Sr2Ag2F7 in C2/m
functional: r²SCAN shifted to the HSE06 gap
index of refraction at 589 nm along a principal axis tilted 27° from a: 0.34
refractive index n for 589 nm light polarised at 40° to the c axis: 1.50
refractive index at 589 nm for light polarized at 9° to b: 1.63

Li4P4O8N4H4·4H2O in P-1
functional: r²SCAN shifted to the HSE06 gap
refractive index n for 589 nm light polarised at 35° to the c axis: 1.55
refractive index at 589 nm for light polarized at 25° to b: 1.56
index of refraction at 589 nm along a principal axis tilted 24° from a: 1.58

Na4Sr2SiP4 in Cc
functional: r²SCAN shifted to the HSE06 gap
index of refraction at 589 nm along a principal axis tilted 28° from a: 2.85
refractive index n for 589 nm light polarised at 28° to the c axis: 2.89
refractive index along the b axis at 589 nm: 2.95

Na2FeSnO4 in P2/m
functional: r²SCAN+U shifted to the HSE06 gap
refractive index n for 589 nm light polarised normal to (001): 1.87
refractive index along the b axis at 589 nm: 1.98
refractive index along the a axis at 589 nm: 2.05

Cs2NiPd3F12 in C2/m
functional: r²SCAN+U shifted to the HSE06 gap
index of refraction at 589 nm along a principal axis tilted 16° from a: 1.83
refractive index n for 589 nm light polarised at 51° to the c axis: 1.94
refractive index along the b axis at 589 nm: 2.18

CmSi3N5 in P212121
functional: r²SCAN shifted to the HSE06 gap
refractive index along the a axis at 589 nm: 2.19
refractive index along the b axis at 589 nm: 2.18
refractive index nc at 589 nm: 2.17

Bi2TeS2 in R-3m
functional: r²SCAN+rVV10 shifted to the HSE06 gap
no(589 nm): 6.67
refractive index nc at 589 nm: 5.40

Fe3O2(BO3) in P2/m
functional: r²SCAN+U shifted to the HSE06 gap
refractive index along the a axis at 589 nm: 1.57
refractive index n for 589 nm light polarised normal to (001): 2.15
refractive index along the b axis at 589 nm: 2.17

Na3LiTcO5 in P-1
functional: r²SCAN shifted to the HSE06 gap
index of refraction at 589 nm along a principal axis tilted 13° from a: 1.13
refractive index at 589 nm for light polarized at 35° to b: 2.41
refractive index n for 589 nm light polarised at 33° to the c axis: 2.71

TiF4 in I4/mmm
functional: r²SCAN+rVV10 shifted to the HSE06 gap
no(589 nm): 1.62
refractive index nc at 589 nm: 1.90

NaSnICl2 in P21/m
functional: r²SCAN+rVV10 shifted to the HSE06 gap
refractive index n for 589 nm light polarised at 43° to the c axis: 2.05
index of refraction at 589 nm along a principal axis tilted 32° from a: 2.26
refractive index along the b axis at 589 nm: 2.27

BaH2SiP4O14 in P-1
functional: r²SCAN shifted to the HSE06 gap
refractive index at 589 nm for light polarized at 21° to b: 1.59
refractive index n for 589 nm light polarised at 41° to the c axis: 1.61
index of refraction at 589 nm along a principal axis tilted 21° from a: 1.63

AcCdSbO in P4/nmm
functional: r²SCAN shifted to the HSE06 gap
no(589 nm): 3.79
refractive index nc at 589 nm: 3.52

C28H28Br2N4O10Zn in P-1
functional: r²SCAN+rVV10 shifted to the HSE06 gap
index of refraction at 589 nm along a principal axis tilted 40° from a: 1.69
refractive index n for 589 nm light polarised at 28° to the c axis: 1.79
refractive index at 589 nm for light polarized at 36° to b: 1.96

Cs2CeO3 in Cmc21
functional: r²SCAN shifted to the HSE06 gap
refractive index along the a axis at 589 nm: 1.84
refractive index along the b axis at 589 nm: 1.90
refractive index nc at 589 nm: 1.93

Gd2O3 in R-3c
functional: r²SCAN shifted to the HSE06 gap
no(589 nm): 2.04
refractive index nc at 589 nm: 1.99
measured: Gd2O3 (Ia-3): refractive index = 1.96; Gd2O3 (cubic, Ia-3): refractive index = 1.96 (single crystal, at 589 nm, 298 K)

Rb3InS3 in C2/m
functional: r²SCAN+rVV10 shifted to the HSE06 gap
refractive index n for 589 nm light polarised at 38° to the c axis: 1.92
refractive index along the b axis at 589 nm: 1.99
index of refraction at 589 nm along a principal axis tilted 49° from a: 2.00

GaI3 in P21/c
functional: r²SCAN+rVV10 shifted to the HSE06 gap
refractive index along the b axis at 589 nm: 2.23
refractive index n for 589 nm light polarised normal to (001): 2.25
refractive index along the a axis at 589 nm: 2.26

RbBC4N4 in I41/a
functional: r²SCAN shifted to the HSE06 gap
no(589 nm): 1.57
refractive index nc at 589 nm: 1.55

Cs2Sc2PaTe6 in C2/m
functional: r²SCAN+rVV10 shifted to the HSE06 gap
refractive index n for 589 nm light polarised normal to (001): 2.37
refractive index along the b axis at 589 nm: 2.77
refractive index along the a axis at 589 nm: 2.77

C9H10O4 in P-1
functional: r²SCAN+rVV10 shifted to the HSE06 gap
refractive index n for 589 nm light polarised at 37° to the c axis: 1.51
refractive index at 589 nm for light polarized at 33° to b: 1.87
index of refraction at 589 nm along a principal axis tilted 33° from a: 2.06

RbSnAs in P63mc
functional: r²SCAN+rVV10 shifted to the HSE06 gap
no(589 nm): 4.03
refractive index nc at 589 nm: 2.85

RbV3O6(SeO3)2 in P63
functional: r²SCAN shifted to the HSE06 gap
no(589 nm): 2.27
refractive index nc at 589 nm: 1.96

Ba(SCN)Cl·H2O in Pnma
functional: r²SCAN+rVV10 shifted to the HSE06 gap
refractive index along the a axis at 589 nm: 2.02
refractive index along the b axis at 589 nm: 1.71
refractive index nc at 589 nm: 1.73

Tl2MgSnSe4 in I-42m
functional: r²SCAN+rVV10 shifted to the HSE06 gap
no(589 nm): 3.32
refractive index nc at 589 nm: 3.27

Li3MnRhO6 in C2
functional: r²SCAN+U shifted to the HSE06 gap
refractive index along the b axis at 589 nm: 1.56
index of refraction at 589 nm along a principal axis tilted 37° from a: 1.88
refractive index n for 589 nm light polarised at 21° to the c axis: 2.14

BiBeF5 in C2/c
functional: r²SCAN shifted to the HSE06 gap
refractive index along the b axis at 589 nm: 1.53
index of refraction at 589 nm along a principal axis tilted 31° from a: 1.54
refractive index n for 589 nm light polarised at 59° to the c axis: 1.61

BiScCr2O6 in R3
functional: r²SCAN+U shifted to the HSE06 gap
no(589 nm): 2.43
refractive index nc at 589 nm: 2.39

Ac2CdZrO6 in P21/c
functional: r²SCAN shifted to the HSE06 gap
refractive index n for 589 nm light polarised at 23° to the c axis: 2.06
refractive index along the b axis at 589 nm: 2.08
index of refraction at 589 nm along a principal axis tilted 12° from a: 2.08

Tl2VSe2F in P21/m
functional: r²SCAN shifted to the HSE06 gap
refractive index along the b axis at 589 nm: 2.59
refractive index at 589 nm nearly normal to the bc plane: 2.83
refractive index n for 589 nm light polarised at 8° to the c axis: 3.03

C7H2N4O4 in P21/c
functional: r²SCAN+rVV10 shifted to the HSE06 gap
refractive index n for 589 nm light polarised at 57° to the c axis: 1.50
index of refraction at 589 nm along a principal axis tilted 33° from a: 2.65
refractive index along the b axis at 589 nm: 2.84

CsSbO2 in C2/c
functional: r²SCAN shifted to the HSE06 gap
refractive index along the b axis at 589 nm: 1.85
refractive index at 589 nm nearly normal to the bc plane: 1.91
refractive index n for 589 nm light polarised at 6° to the c axis: 2.01